Computed values

formula  space group  system  theory  workfunction [eV]
Zr3Si2C2  P-3m1  (10-11) surface plane  GGA-PBEsol  3.6